First-principles data

polar orthorhombic Pca2₁ HfO2 with an O vacancy at the 180° domain wall on (010), with the tetragonal pattern kept and the polar layers in register, at +1% biaxial strain across the polar axis, charge 0, defect at (0.25, 0.75, 0.25) of the non-polar parent's cell, 3-fold O site, one defect per 53 Å² of wall, wall moving with oxygen staying in its cation tetrahedron by PBEsol on r²SCAN+rVV10 geometries (remark: not checked against measurements) => barrier to the wall stepping through the defect in the more favorable direction 0.161 eV, energy barrier for the DW to step through the point defect, hard direction of motion 0.162 eV, overall activation energy for the domain wall to cross the defect, easier direction 0.351 eV, overall energy barrier for the domain wall to pass the defect, harder direction 0.351 eV, energy barrier for moving the defect-free domain wall over the same wall area 0.288 eV
lanthanum substituted on the hafnium site at the 180° domain wall on (010) in ferroelectric Pca2_1 HfO2, with the tetragonal pattern reversed and the polar layers in register, which is locally Pbca, at -2% biaxial strain across the polar axis, charge -1, defect at (0, 0, 0) of the non-polar parent's cell, one defect per 52 Å² of wall, wall moving with oxygen crossing the cation plane by PBEsol on r²SCAN+rVV10 geometries (remark: not checked against measurements; uncorrected for its images' field, which can attract the wall) => barrier to the wall stepping through the defect in the more favorable direction 0.691 eV, energy barrier for the DW to step through the point defect, hard direction of motion 0.799 eV, overall activation energy for the domain wall to cross the defect, easier direction 0.887 eV, overall energy barrier for the domain wall to pass the defect, harder direction 0.948 eV
magnesium substituted on the hafnium site at the 180° domain wall on (100) in ferroelectric Pca2_1 HfO2, with the tetragonal pattern kept and the polar layers in register, charge -2, defect at (0, 0, 0) of the non-polar parent's cell, one defect per 51 Å² of wall, wall moving with oxygen staying in its cation tetrahedron by r²SCAN on r²SCAN+rVV10 geometries (remark: not checked against measurements; the fixed cell favours places midway through a step; depends on the cell's width; uncorrected for its images' field, which can attract the wall) => barrier to the wall stepping through the defect in the more favorable direction 0.289 eV, energy barrier for the DW to step through the point defect, hard direction of motion 0.294 eV, overall activation energy for the domain wall to cross the defect, easier direction 0.343 eV, overall energy barrier for the domain wall to pass the defect, harder direction 0.346 eV
B dopant on the Ga sublattice at the (11-20)-plane 180° domain wall in wurtzite GaN, the armchair inversion boundary, charge 0, one defect per 114 Å² of wall, wall moving held flat by LDA on r²SCAN+rVV10 geometries (remark: not checked against measurements) => barrier to the wall stepping through the defect in the more favorable direction 2.266 eV, energy barrier for the DW to step through the point defect, hard direction of motion 2.266 eV, overall activation energy for the domain wall to cross the defect, easier direction 2.521 eV, overall energy barrier for the domain wall to pass the defect, harder direction 2.522 eV, energy barrier for moving the defect-free domain wall over the same wall area 2.277 eV